Computed values

r²SCAN run on P21/c-phase Hf0.5Zr0.5O2 with 6.25% of cation sites La, 6.25% of cation sites Y and 3.12% of O sites vacant to compensate charge, fully relaxed, single Hf14Zr14La2Y2O62 SQS (remark: not checked against measurements) finished: energy relative to the polar orthorhombic Pca2_1 phase = -20.2 meV per formula unit
r²SCAN run on antipolar orthorhombic (Pbca) Hf0.5Zr0.5O2 with Cd on 3.12% of the cation sites and compensating vacancies on 1.56% of the O sites, stress-free, one quasi-random Zr16Hf15CdO63 cell (remark: not checked against measurements) finished: energy relative to the polar orthorhombic Pca2_1 phase = -11.6 meV per formula unit
DFT-LDA run on ZrO2 in the antipolar Pbca phase with Sc substituting on 6.25% of cation sites and O-site vacancies on 1.56% (compensating) plus 1.56% (uncompensated) of O sites, fully relaxed, single Zr30Sc2O62 SQS (remark: not checked against measurements) finished: energy relative to the polar orthorhombic Pca2_1 phase = -9.2 meV per formula unit
DFT-LDA run on orthorhombic Pbca (antipolar) Hf0.5Zr0.5O2 doped with Nb at a 12.5% cation-site fraction, charge balanced by cation vacancies at a 3.12% cation-site fraction, fully relaxed, single Zr14Hf13Nb4O64 SQS (remark: not checked against measurements) finished: energy relative to the polar orthorhombic Pca2_1 phase = -12.2 meV per formula unit
r²SCAN+rVV10 run on t-phase ZrO2 (P42/nmc) with 6.25% La (cation-site basis) and 1.56% compensating O vacancies (O-site basis), fully relaxed, single Zr30La2O63 SQS (remark: this method missed its lab check) finished: energy relative to the polar orthorhombic Pca2_1 phase = 0.3 meV per formula unit
r²SCAN+rVV10 run on antipolar orthorhombic (Pbca) ZrO2 with Si on 3.12% of cation sites and uncompensated O vacancies on 3.12% of O sites, fully relaxed, single Zr31SiO62 SQS (remark: not checked against measurements) finished: energy relative to the polar orthorhombic Pca2_1 phase = -15.1 meV per formula unit
GGA-PBEsol run on orthorhombic antipolar Hf0.5Zr0.5O2 (space group No. 61, Pbca) containing manganese on 3.12% of its cation sites and charge-balancing oxygen vacancies on 1.56% of its O sites, fully relaxed, single Zr16Hf15MnO63 SQS (remark: not checked against measurements) finished: energy relative to the polar orthorhombic Pca2_1 phase = -10.7 meV per formula unit
GGA-PBEsol run on non-polar orthorhombic (Pbcn) Hf0.75Zr0.25O2 with uncompensated vacancies on 3.12% of the O sites, fully relaxed, single Hf24Zr8O62 SQS (remark: not checked against measurements) finished: energy relative to the polar orthorhombic Pca2_1 phase = 103.1 meV per formula unit
GGA-PBEsol run on non-polar orthorhombic (Pbcn) HfO2 with Se on 6.25% of the anion sites, stress-free, Hf32O60Se4 cell (remark: not checked against measurements) finished: energy relative to the polar orthorhombic Pca2_1 phase = -2.2 meV per formula unit
r²SCAN run on tetragonal (P42/nmc) Hf0.5Zr0.5O2 with Ca on 9.38% of the cation sites and compensating vacancies on 4.69% of the O sites, stress-free, one quasi-random Zr15Hf14Ca3O61 cell (remark: the same calculation in r2SCAN+rVV10 missed its lab check; a more distorted form of the stress-free polar phase is lower; the tetragonal cell is distorted, and is tetragonal only on average; nearer to cubic than to tetragonal) finished: energy relative to the polar orthorhombic Pca2_1 phase = -75.8 meV per formula unit
r²SCAN+rVV10 run on monoclinic (P21/c) ZrO2 with Y on 12.5% of the cation sites and compensating vacancies on 3.12% of the O sites, with the dopants filling adjacent cation planes in turn, normal to the polar phase's c axis, stress-free, Zr28Y4O62 cell (remark: not checked against measurements; the polar phase is strongly distorted) finished: energy relative to the polar orthorhombic Pca2_1 phase = -2.9 meV per formula unit
r²SCAN+rVV10 run on t-phase Hf0.5Zr0.5O2 (P42/nmc) with 9.38% Mn (cation-site basis) and 4.69% compensating O vacancies (O-site basis), fully relaxed, single Zr15Hf14Mn3O61 SQS (remark: this method missed its lab check; the tetragonal cell is distorted, and is tetragonal only on average; an electronic state is unsure) finished: energy relative to the polar orthorhombic Pca2_1 phase = -28.0 meV per formula unit